With DFT-PBEsol, we obtain for AlGaAu2Ba [I-4m2, no. 119] a volume of 22.4 Å³ per atom. Calculations on Ru2LaSrGe2 [P4mm, no. 99] with DFT-HSE06 yield a density of states within about 0.4 eV of the Fermi level of 0.512 states/eV per atom. Calculations on a (11-20)-oriented HfSrP2 surface [R3m, no. 160] (film 5.7 angstroms in thickness) with DFT-r2SCAN yield an ionization energy of 3.63 eV. Calculations on vanadium at the Ta position in a sheet of TaTe2 (substituted fraction x = 1/12) with HISS yield a calculated widest gap near the Fermi level of 0.396 eV, a calculated gap between filled and empty levels of 0.396 eV, a net spin moment of the cell of 12 μB and a largest spin moment on one atom of 2.456 μB. Calculations on VTaHfC2 [R3m, no. 160] with DFT-r2SCAN yield a lattice constant a of 3.129 Å and a lattice constant c of 22.09 Å. Calculations on a neutral native Se interstitial in Rb2SeF4Br2 [I4/mmm, no. 139] (relative to the pure elements, supercell of 36 atoms) with DFT-PBEsol yield a formation energy of 1.17 eV. Calculations on a neutral Pd vacancy in Al5PdRh4 [P4/mmm, no. 123] (relative to the pure elements, supercell of 40 atoms) with PET-OMat-S (machine-learned potential) yield a formation energy of 1.74 eV. With DFT-r2SCAN, we obtain for Sb substituting for Ge in Ba2GeAs2 [P21/c] (1 in 8) a substitution energy of 0.55 eV. Calculations on Pd2Co3Fe5 [P4/mmm, no. 123] with DFT-PBEsol yield a density of states within about 0.2 eV of the Fermi level of 0.840 states/eV per atom, a spin polarisation near the Fermi level of -66.41 % and a largest spin moment on one atom of 3.043 μB. With PBEsol+DMFT, we obtain for V substituting for Si in Cu2SiS3 [Cmc21] (1 in 6) a largest lasting moment of a d shell in the paramagnet of 1.396 μB and a largest instantaneous moment of a d shell of 2.082 μB. With DFT (LDA), we obtain for a (110)-oriented NiScMg surface [P4/mmm, no. 123] (film 9.0 angstroms in thickness) (remark: doubtful: it includes the strain energy of another functional's geometry) a surface energy of 1.31 J/m². With DFT-PBEsol, we obtain for Ti4NiGe3 [I4/mcm] a volume of 14.7 Å³ per atom.